At the HISS level, O vacancy near the amorphous Al2O3/amorphous InGaZnO4 interface (2.4 Å into the amorphous InGaZnO4 from interface 1, total charge +1, reaction: H in the O vacancy → the vacancy + H on a nearby anion) (remark: one path at one site in one model; the reactants have a lower arrangement; the products have a lower arrangement; not checked against measurements) shows an EFS − EIS of 0.15 eV. At the r2SCAN meta-GGA level, a Zn atom (bonded to 4 O at 1.89 to 2.46 Å) in amorphous Ga-Zn mixed oxide with a molar Ga-to-Zn ratio of 1:1 (undefected host, quenched structure no. 1) (remark: such values missed their lab check; a learned potential made the glass) shows a QCC C_Q for Zn-67 of 43.3 MHz and an electric-field-gradient (EFG) asymmetry η of 0.15.